Computed values

BLYP gives zinc indium telluride (ZnIn2Te4) (I-4, #82) a formation energy per atom of -0.46 eV atom⁻¹.